First-principles data

NiRh2ScB (#123), Rh_Sc^{×} center, 30-atom cell, from the pure elements by HSE06 (remark: doubtful: it includes the strain energy of another functional's geometry) -> energy of formation 5.17 eV
GaNi3LaB (#162), Ni_B^{×} center, 36-atom cell, from the pure elements by PET-OMat-S (machine-learned potential) -> energy of formation 2.00 eV
Hf6PdGa2 (P-62m), neutral Ga vacancy, 27-atom cell, from the pure elements by HSE06 (remark: doubtful: it includes the strain energy of another functional's geometry) -> energy of formation 3.49 eV
Zr4CuC2N (R-3m), neutral C-on-N antisite, 32-atom cell, from the pure elements by r2SCAN+SOC (remark: doubtful: it includes the strain energy of another functional's geometry) -> energy of formation 1.74 eV